Simulation summary

Crystal & System & Theory & Remark & Result \\
\hline
Ge(100)-(2×1), with one Cl on each dimer atom & etch step Br(g) → Br (on the site's own Ge), with none of the surface's bonds parted (the first reaction of Br• near the Ge-Ge dimer bond of (*Ge)2(*GeCl)GeCl), 1.28 nm² cell & r²SCAN+rVV10 & its electronic state is in doubt; the etchant has already bound at the start; the saddle may be that of another motion; without the halogen atom's spin-orbit coupling & difference in zero-point vibrational energy between the transition state and the separated reactants 0.00 eV \\
borophosphosilicate glass with three B and two P to 14 Si (modelled as Si28B6P4O75) & reaction Si-O + HCl → Si-Cl + H-O of one molecule with one Si-O bond, at one 1.61 Å bond picked for a low transition state, with the attacked Si bonded to 4 O, and the leaving O to 2 Si at an angle of 140° to the bond & r²SCAN+rVV10 & the glass is a bond-switching model; the highest of 2 saddles; the attacked bond doesn't fully break & ZPE(TS) − ZPE(free gas) − ZPE(empty glass) 0.12 eV \\
a-SiOCN containing 11 at.% H (Si$_{40}$O$_{40}$N$_{18}$C$_{10}$H$_{14}$ cell) & reaction Si-O + CH3OH → Si-OCH3 + H-O of one molecule with one Si-O bond, attack on Si bonded to 2 O and 2 C, cleaving one typical 1.64 Å bond to O that bridges 2 Si at 120° & r²SCAN+rVV10 & the glass is a bond-switching model; other bonds change too; the attacked bond doesn't fully break & ZPE(TS) − ZPE(free gas) − ZPE(empty glass) 0.06 eV; zero-point energy correction to the reaction energy (relative to the free gas and the empty glass) 0.12 eV \\